First-principles data

a calculation of effective masses (r2SCAN on HSE06's structure, without spin-orbit coupling) predicts that GaGeP₃Zn (Cm) has a hole mass in the lightest direction of 0.14 mₑ, a hole mass in the heaviest direction of 10.26 mₑ, a holes' distance to the next band at their edge of 0.32 eV, an electrons' least distance to the next band, among the states near their edge of 0.92 eV, a holes' least distance to the next band, among the states near their edge of 0.25 eV and a mean mass of the heavier carrier in r2SCAN of 0.33 mₑ.
a calculation of effective masses (r2SCAN on HSE06's structure, without spin-orbit coupling) predicts that Zn2As3Br (Cc) has a hole mass in the lightest direction of 0.49 mₑ, a hole mass in the heaviest direction of 1.72 mₑ, a holes' distance to the next band at their edge of 0.46 eV, an electrons' least distance to the next band, among the states near their edge of 0.00 eV, a holes' least distance to the next band, among the states near their edge of 0.29 eV and a mean mass of the heavier carrier in r2SCAN of 0.87 mₑ.
a calculation of effective masses (r2SCAN on HSE06's structure, without spin-orbit coupling) predicts that ClO₂Tl₅ (Pm) has a hole mass in the lightest direction of 0.16 mₑ, a hole mass in the heaviest direction of 2.23 mₑ, a holes' distance to the next band at their edge of 0.63 eV, an electrons' least distance to the next band, among the states near their edge of 0.02 eV, a holes' least distance to the next band, among the states near their edge of 0.51 eV and a mean mass of the heavier carrier in r2SCAN of 0.40 mₑ.
a calculation of effective masses (r2SCAN on HSE06's structure, without spin-orbit coupling) predicts that BeO₃Zn₂ (Cmc2₁) has a hole mass in the lightest direction of 1.25 mₑ, a hole mass in the heaviest direction of 3.48 mₑ, a holes' distance to the next band at their edge of 0.03 eV, an electrons' least distance to the next band, among the states near their edge of 4.01 eV and a holes' least distance to the next band, among the states near their edge of 0.00 eV.